When a Zn atom (neighbours O at 1.91, 1.96 and 1.99 Å; nearest metal Zn at 2.83 Å; 1.89 Å from the defect) at an O vacancy (charge +1; the missing O was bonded to 1 Ga and 2 Zn; nearest metals Ga at 1.7 Å, Zn at 1.9 Å, Zn at 2.3 Å, Zn at 3.3 Å and Zn at 3.6 Å) in a-Ga-Zn-O (cation ratio Ga:Zn = 1:5) is calculated with HSE06 on r²SCAN geometries (remark: not checked against measurements; a learned potential made the glass; the structure isn't a minimum in HSE06; the isotropic part lacks core polarization; this form is never the stable one in HSE06), the a_iso(⁶⁷Zn) is 60.9 MHz, the ⁶⁷Zn hyperfine coupling Axx (smallest-magnitude principal value) is 54.3 MHz, the ⁶⁷Zn HFC tensor principal value of intermediate magnitude is 56.8 MHz and the ⁶⁷Zn hyperfine principal value (largest in magnitude) is 71.8 MHz.